Computed values

According to r²SCAN+rVV10, Mg2RhBi2 (I4_1/amd) has a ⟨q_Bader⟩(Mg) of 1.50 e, a ⟨q_Bader⟩(Rh) of -1.66 e and a ⟨q_Bader⟩(Bi) of -0.68 e. According to DFT-r2SCAN, AgGaSn (Cm) has a ⟨q_Bader⟩(Ag) of -0.21 e, a ⟨q_Bader⟩(Ga) of 0.03 e and a ⟨q_Bader⟩(Sn) of 0.18 e. At the DFT-r2SCAN level, La2B3Br (P-6m2) shows a ⟨q_Bader⟩(La) of 1.37 e, a ⟨q_Bader⟩(B) of -0.63 e and a ⟨q_Bader⟩(Br) of -0.86 e. At the r²SCAN+U+rVV10 level, MnOAt2 (C2/m) shows a ⟨q_Bader⟩(Mn) of 1.52 e, a ⟨q_Bader⟩(O) of -1.16 e and a ⟨q_Bader⟩(At) of -0.18 e. According to r²SCAN+rVV10, ordered Y3SiTe1.5S0.5 (C2/m) has a ⟨q_Bader⟩(Y) of 1.71 e, a ⟨q_Bader⟩(Si) of -2.18 e, a ⟨q_Bader⟩(Te) of -1.42 e and a ⟨q_Bader⟩(S) of -1.65 e. According to DFT-r2SCAN, PtAu2 (P-3m1) has a ⟨q_Bader⟩(Pt) of -0.07 e and a ⟨q_Bader⟩(Au) of 0.03 e. According to DFT-r2SCAN, CuCrZrSe4 (Imma) has a ⟨q_Bader⟩(Cu) of 0.49 e, a ⟨q_Bader⟩(Cr) of 1.27 e, a ⟨q_Bader⟩(Zr) of 2.04 e and a ⟨q_Bader⟩(Se) of -0.95 e. According to DFT-r2SCAN, cubic SnP2O7 (Pa-3) has a ⟨q_Bader⟩(Sn) of 2.87 e, a ⟨q_Bader⟩(P) of 3.95 e and a ⟨q_Bader⟩(O) of -1.54 e. At the r²SCAN+rVV10 level, Sr2MnSnSe5 (Cmc2_1) shows a ⟨q_Bader⟩(Sr) of 1.52 e, a ⟨q_Bader⟩(Mn) of 1.09 e, a ⟨q_Bader⟩(Sn) of 1.34 e and a ⟨q_Bader⟩(Se) of -1.09 e. At the r²SCAN+rVV10 level, CsRbNa2Br4 (P2/m) shows a ⟨q_Bader⟩(Cs) of 0.81 e, a ⟨q_Bader⟩(Rb) of 0.83 e, a ⟨q_Bader⟩(Na) of 0.88 e and a ⟨q_Bader⟩(Br) of -0.85 e. At the r²SCAN+rVV10 level, Rb2HgHfI6 (R-3) shows a ⟨q_Bader⟩(Rb) of 0.86 e, a ⟨q_Bader⟩(Hg) of -0.06 e, a ⟨q_Bader⟩(Hf) of 2.09 e and a ⟨q_Bader⟩(I) of -0.62 e. According to DFT-r2SCAN, CrNiAl12 (Amm2) has a ⟨q_Bader⟩(Cr) of -2.67 e, a ⟨q_Bader⟩(Ni) of -3.72 e and a ⟨q_Bader⟩(Al) of 0.53 e. According to r²SCAN+U, FeTaNbO6 (P42nm) has a ⟨q_Bader⟩(Fe) of 1.55 e, a ⟨q_Bader⟩(Ta) of 3.05 e, a ⟨q_Bader⟩(Nb) of 2.91 e and a ⟨q_Bader⟩(O) of -1.25 e. At the DFT-r2SCAN level, Cs3Ag2PbF9 (P-3m1) shows a ⟨q_Bader⟩(Cs) of 0.92 e, a ⟨q_Bader⟩(Ag) of 1.10 e, a ⟨q_Bader⟩(Pb) of 1.81 e and a ⟨q_Bader⟩(F) of -0.75 e. At the DFT-r2SCAN level, La2MgRh2 (Immm) shows a ⟨q_Bader⟩(La) of 1.25 e, a ⟨q_Bader⟩(Mg) of 1.31 e and a ⟨q_Bader⟩(Rh) of -1.91 e. According to r²SCAN+U, FeWO4 (Cmmm) has a ⟨q_Bader⟩(Fe) of 1.99 e, a ⟨q_Bader⟩(W) of 2.91 e and a ⟨q_Bader⟩(O) of -1.23 e. At the DFT-r2SCAN level, La5MgIr3O16 (P-1) shows a ⟨q_Bader⟩(La) of 2.20 e, a ⟨q_Bader⟩(Mg) of 1.76 e, a ⟨q_Bader⟩(Ir) of 1.95 e and a ⟨q_Bader⟩(O) of -1.16 e. According to r²SCAN+rVV10, PbHS (P2_1/c) has a ⟨q_Bader⟩(Pb) of 1.03 e, a ⟨q_Bader⟩(H) of -0.02 e and a ⟨q_Bader⟩(S) of -1.02 e. At the r²SCAN+rVV10 level, C16H15CdClN2O2S (P-1) shows a ⟨q_Bader⟩(Cl) of -0.67 e. At the r²SCAN+rVV10 level, Bi4Po3S3 (R3m) shows a ⟨q_Bader⟩(Bi) of 0.94 e, a ⟨q_Bader⟩(Po) of -0.29 e and a ⟨q_Bader⟩(S) of -0.96 e. At the DFT-r2SCAN level, Zr5NbC6 (C2/m) shows a ⟨q_Bader⟩(Zr) of 1.99 e, a ⟨q_Bader⟩(Nb) of 1.90 e and a ⟨q_Bader⟩(C) of -1.98 e. At the r²SCAN+U level, LiFeSi2O6 clinopyroxene (P2_1/c) shows a ⟨q_Bader⟩(Li) of 0.92 e, a ⟨q_Bader⟩(Fe) of 2.00 e, a ⟨q_Bader⟩(Si) of 3.34 e and a ⟨q_Bader⟩(O) of -1.60 e. At the r²SCAN+rVV10 level, In5P3Te3 (Pmm2) shows a ⟨q_Bader⟩(In) of 0.89 e, a ⟨q_Bader⟩(P) of -0.95 e and a ⟨q_Bader⟩(Te) of -0.54 e. At the DFT-r2SCAN level, BaMgGe (P2_13) shows a ⟨q_Bader⟩(Ba) of 1.20 e, a ⟨q_Bader⟩(Mg) of 1.36 e and a ⟨q_Bader⟩(Ge) of -2.56 e. According to r²SCAN+rVV10, C18H24FeN14O6 (R-3) has a ⟨q_Bader⟩(Fe) of 1.28 e, a ⟨q_Bader⟩(C) of 0.61 e, a ⟨q_Bader⟩(O) of -0.58 e, a ⟨q_Bader⟩(N) of -1.00 e and a ⟨q_Bader⟩(H) of 0.22 e. At the DFT-r2SCAN level, PdPtBi (C2/m) shows a ⟨q_Bader⟩(Pd) of -0.17 e, a ⟨q_Bader⟩(Pt) of -0.46 e and a ⟨q_Bader⟩(Bi) of 0.63 e. At the r²SCAN+rVV10 level, Bi9I2 (P2_1/m) shows a ⟨q_Bader⟩(Bi) of 0.11 e and a ⟨q_Bader⟩(I) of -0.50 e. According to DFT-r2SCAN, KAcCu2H6 (C2/c) has a ⟨q_Bader⟩(K) of 0.80 e, a ⟨q_Bader⟩(Ac) of 2.02 e, a ⟨q_Bader⟩(Cu) of 0.08 e and a ⟨q_Bader⟩(H) of -0.50 e. At the DFT-r2SCAN level, Tl4Ba3O9 (R3) shows a ⟨q_Bader⟩(Tl) of 1.53 e, a ⟨q_Bader⟩(Ba) of 1.58 e and a ⟨q_Bader⟩(O) of -1.21 e. At the DFT-r2SCAN level, Ba2PdZn3Sn4 (P-4m2) shows a ⟨q_Bader⟩(Ba) of 1.25 e, a ⟨q_Bader⟩(Pd) of -0.75 e, a ⟨q_Bader⟩(Zn) of -0.13 e and a ⟨q_Bader⟩(Sn) of -0.34 e. At the r²SCAN+U+rVV10 level, Rb2NaCuBr5 (Cmc2_1) shows a ⟨q_Bader⟩(Rb) of 0.84 e, a ⟨q_Bader⟩(Na) of 0.87 e, a ⟨q_Bader⟩(Cu) of 0.77 e and a ⟨q_Bader⟩(Br) of -0.66 e. According to DFT-r2SCAN, Co4Ni2Ir3 (C2/m) has a ⟨q_Bader⟩(Co) of 0.30 e, a ⟨q_Bader⟩(Ni) of 0.08 e and a ⟨q_Bader⟩(Ir) of -0.46 e.